Calculated properties

At the DFT (r2SCAN) level, an O atom (bonded to 4 In; 3.61 Å from the defect) at an O vacancy (charge 0; the missing O was bonded to 3 In; nearest metals In at 1.7 Å, In at 1.9 Å, In at 2.0 Å, In at 3.6 Å and Zn at 3.7 Å) in In-Ga-Zn oxide (amorphous, 3:1:1 metal atomic ratio) (remark: such values missed their lab check; a learned potential made the glass; the sign means little, as η is near 1) shows a ¹⁷O quadrupolar coupling constant C_Q of 1.56 MHz and a ηQ of 1.
According to DFT (r2SCAN), an ordered alloy with In substituting for 1 of 16 Ge atoms in Ge (Fd-3m) (Ge15In (F-43m), uncharged cell, stretched in the [111] direction with all other strains free to relax) has a strain energy at 15% tensile strain of 157.9 meV atom⁻¹, a strain energy at 17.5% tensile strain of 203.2 meV atom⁻¹ and a strain energy at 20% tensile strain of 247.7 meV atom⁻¹.
At the ωB97M-V/SMD//B3LYP-D4 level, the aqueous cleavage of the Si-H bond of Si(SiH3)(OH)2-H (a cluster model of silicon) by NH2O⁻ (3 further explicit waters, etchant at 1 mol/L, associative path) (remark: this method missed its lab check; a lower path may exist) shows an electronic part (gas phase) of the Gibbs activation barrier at 25 °C of 65.0 kJ mol⁻¹, a continuum solvation component of the Gibbs free energy barrier at 25 °C of 5.6 kJ mol⁻¹, a zero-point energy contribution to the Gibbs free energy of activation at 25 °C of -11.8 kJ mol⁻¹, a thermal enthalpy contribution to the Gibbs free energy of activation at 25 °C of -3.8 kJ mol⁻¹ and a −TΔ‡S (25 °C) of 10.3 kJ mol⁻¹.
At the DFT (r2SCAN) level, an O vacancy near the interface of Al2O3 on As-terminated GaAs(001) (4.0 Å into the amorphous Al2O3 from interface 1, the upper As-terminated (001) face of GaAs against Al2O3, at a site bonded to 3 Al) (remark: one site in one model; a metastable level in HSE06; not converged with the cell's size; a lower structure may be missing; the same calculation in HSE06 missed its lab check) shows an energy of the +2/+1 transition level relative to the valence-band edge of GaAs of 0.32 eV.
At the binary-encounter-Bethe (BEB) theory on G0W0 levels//ωB97X-D3(BJ) level, gaseous SnFBr3 (name: tribromofluorotin) (remark: not checked against measurements) shows an electron-impact total ionization cross section (TICS) at 100 eV of 15.3 Å², an electron-impact total ionization cross section (TICS) at 200 eV of 11.8 Å², an electron-impact total ionization cross section (TICS) at 500 eV of 6.77 Å² and an electron-impact total ionization cross section (TICS) at 1000 eV of 4.06 Å².
At the HSE06 ΔSCF on r2SCAN+rVV10 geometries level, a Si atom (in H2ISi; bonded to 2 H and I, and to O of the surface) of reacted SiH2I2 (split into H2ISi (on O) and I (on Ti)) on OH-terminated anatase TiO2(001) (4.7 terminal OH nm⁻²) (adsorbed at a surface density of 0.78 × 10¹⁴ per cm²) (remark: not checked against measurements; the real surface's full reconstruction is left out; other products may be lower) shows a Si 2p3/2 core-electron binding energy shift (ΔCEBE) from Si attached to 2 H and 2 I in an isolated SiH2I2 molecule of -1.23 eV.
At the HSE06 ΔSCF on r2SCAN+rVV10 geometries level, a Br atom (bonded to Al of the surface; accepting an H bond from O) of reacted HBr (split into Br (on Al) and H (on O)) on Al2O3(1-102) (α phase, hydroxylated, terminal OH: 4.1 nm⁻², bridging OH: 4.1 nm⁻²) (adsorbed at a surface density of 0.82 × 10¹⁴ per cm²) (remark: not checked against measurements; other products may be lower) shows an EB(Br 3d5/2) − EB(Br 3d5/2, Br bonded to H in HBr gas) of -3.66 eV.
At the DFT (r2SCAN) level, an O atom (bonded to 2 Ga and 1 Zn; 2.97 Å from the defect) at an O vacancy (charge +2; the missing O was bonded to 2 Ga and 1 Zn; nearest metals Zn at 2.2 Å, Ga at 2.9 Å, Ga at 3.4 Å, Ga at 3.4 Å and Zn at 3.4 Å) in amorphous Ga-Zn oxide (Ga:Zn = 2:1) (remark: such values missed their lab check; a learned potential made the glass; includes a lasting rearrangement of the glass) shows a ¹⁷O quadrupolar coupling constant C_Q of 4.62 MHz and a ηQ of 0.53.
According to DD-RSH-CAM, interstitial Pd in cubic La2O3 (Ia-3) (remark: a lower state may be missing; less sure for a partly filled d or f shell; r2SCAN misplaces the host's 4f levels; the host's gap may be too wide; this method missed its lab check) has a transition level ε(+4/+2) measured from the VBM of 1.79 eV, a transition level ε(+4/+2) measured down from the CBM of 4.42 eV, a transition level ε(+2/+1) measured from the VBM of 2.83 eV, a transition level ε(+2/+1) measured down from the CBM of 3.38 eV, a transition level ε(+1/0) measured from the VBM of 3.23 eV and a transition level ε(+1/0) measured down from the CBM of 2.99 eV.
At the ωB97M-V//ωB97X-D3(BJ) level, gaseous Pt(HCOO)F5 shows a GS spin multiplicity of 3.
At the DFT (r2SCAN) level, a Zn atom (neighbours O at 1.88, 1.92, 1.97 and 2.10 Å; nearest metal Zn at 2.70 Å; 6.42 Å from the defect) at an O vacancy holding one H (charge 0; as H on metal; the missing O was bonded to 1 In and 2 Zn; nearest metals Zn at 1.6 Å, In at 2.1 Å, In at 2.5 Å, Ga at 3.0 Å and Zn at 3.0 Å) in In-Ga-Zn oxide (amorphous, 1:1:4 metal atomic ratio) (remark: not checked against measurements; a learned potential made the glass; the isotropic part lacks core polarization; this form is never the stable one in HSE06) shows an a_iso(⁶⁷Zn) of 6.7 MHz, a principal value of A(⁶⁷Zn) with the smallest magnitude of 5.9 MHz, a ⁶⁷Zn HFC tensor principal value of intermediate magnitude of 6.3 MHz and a largest-magnitude ⁶⁷Zn A-tensor principal component of 8.0 MHz.
According to DFT-PBEsol, the band of the skeletal bend at CH bonded to two C and two Mo (mixed with the skeletal bend at C bonded to two C and two Mo; the higher in wavenumber of 2 such; one mode per cell) at the reacting site after the step C5H5* → C5H4* + H* (earlier: Cp is adsorbed alone) on bare Mo(110) (1.1 nm² cell) (remark: not checked against measurements; the product may have lower forms) has an out-of-plane IR intensity per cell of 0.2 km/mol.